Simulation summary

Formula & Space group & System & Functional & Result \\
\hline
BaPdAgPb$_{2}$ & Cmce & treated as non-magnetic & r²SCAN & calculated band gap 0.00 eV \\
CsCuO$_{2}$ & Cmcm & treated as non-magnetic & r²SCAN & density 4.33 g/cm3; cohesive energy of the solid 3.71 eV atom⁻¹ \\
LuReB$_{4}$ & Cmmm & - & r²SCAN & average volume per atom 10.0 A^3/atom \\
NaFeF3 & Cmcm & - & r²SCAN & density 3.89 g/cm3; ΔE vs. competing phases 30 meV per atom; cohesive energy of the solid 4.29 eV atom⁻¹ \\